Calculated properties

Compound, Case, Functional, Remark, Result
a-Si3N4 with an areal density of 4.3 per nm² for NH2 and 4.3 per nm² for NH, "reaction [C6H4N3]* + MoCl5 → Cl* + [C6H4N3]MoCl4 at a full inhibitor layer of benzotriazole (bound by benzotriazole + NH2* → C6H4N3* + NH3; 3.4 per nm²), less one molecule per cell,, in-plane cell area 1.16 nm², pressure of the gas 10 Pa", transition-state theory on HSE06-D3(BJ)//r2SCAN+rVV10, not checked against measurements; its edge-sharing tetrahedra may be unusually reactive; one patch of a glass that a learned potential made; the slab has a lower form; with estimated vibrations, log10 of the rate constant of the reaction from the adsorbed state in s⁻¹ (400 °C) 4.0
amorphous Al2O3 with 7.2 OH/nm², "reaction HfCl4 → HfCl3* + Cl*, in-plane cell area 1.11 nm², pressure of the gas 10 Pa", transition-state theory on HSE06-D3(BJ)//r2SCAN+rVV10, r2SCAN+rVV10 missed its lab check on sticking probabilities; includes a surface proton's move; one patch of a glass that a learned potential made; other bonds change too; the slab has a lower form, log10 of the rate constant of the reaction from the adsorbed state in s⁻¹ (250 °C) 10.9
amorphous SiO2 with 4.1 OH per nm², "reaction O-H* + Hf(NO3)4 → O-Hf(NO3)3* + HNO3 at a full inhibitor layer of (dimethylamino)trimethylsilane (bound by SiMe3(NMe2) + H* → SiC3H9* + C2H7N; 2.8 per nm²), 1.45 nm² cell, gas at 10 Pa", transition-state theory on HSE06-D3(BJ)//r2SCAN+rVV10, not checked against measurements; one patch of a glass that a learned potential made; the slab has a lower form; with estimated vibrations, log10 of the rate constant of the reaction from the adsorbed state in s⁻¹ (250 °C) -12.0
amorphous HfO2 with 6.7 OH/nm², "reaction O-H* + HfCp2Cl2 → O-Hf(C5H5)Cl2* + CpH (HfCp2Cl2 = dichlorobis(cyclopentadienyl)hafnium) at a full inhibitor layer of butanethiol (bound by BuSH + OH* → C4H9S* + H2O; 3.3 per nm²), less one molecule per cell,, in-plane cell area 1.19 nm², pressure of the gas 10 Pa", transition-state theory on rev-vdW-DF2//r2SCAN+rVV10, "not checked against measurements; from a constrained structure, not a true saddle; one patch of a glass that a learned potential made; with estimated vibrations", log10 of the rate constant of the reaction from the adsorbed state in s⁻¹ (250 °C) -0.2